adsorbate-free Cu (111) facet, surface Cu atom (bonded to 9 Cu, and to Cl of the adsorbate; 0.1 Å above the adsorbate-free surface's top heavy atom) beside intact adsorbed SiMe3Cl, surface coverage 1.14 nm⁻²
functional: RPBE ΔSCF on r²SCAN+rVV10 geometries
remark: its lab check passed, but had no case like this
core-level Cu 2p3/2 binding energy (from the Fermi level, calibrated to one measured line): 932.55 eV
core-level Cu 2p3/2 binding-energy shift (relative to the substrate's own line): -0.27 eV